DFT results

| formula | space group | case | theory | remark | E_surf [J/m2] |
|---|---|---|---|---|---|
| Al3 Cu4 Ir3(100) surface | P2/m | 22.5 Å film | DFT-r2SCAN | doubtful: the cells may differ in a second way, such as a distortion that only some of them made, so their differences needn't come from the stated change | 1.94 |
| TiRuIrAl | F-43m | (110) surface, 8.5 Å film | MACE-MPA-0 (machine-learned potential) | - | 2.38 |